Calculated properties

Crystal, Space group, Theory, Result
BaZnIn2Ge, Imm2, PET-OMat-S (machine-learned potential), minimum optical phonon frequency ω_min at the Γ point (imaginary modes negative) 11.58 cm^-1
Be2CdZn3Te6, P3m1, DFT-HSE06, computed E_g 2.2 eV
Ag3AuIn8, Pm-3m, OFR2, D(E) averaged from about 0.4 eV below to about 0.4 eV above E_F 0.365 states/eV per atom
Ca2Sc2Si2O, I4/mmm, DFT-r2SCAN, computed E_g 0.0 eV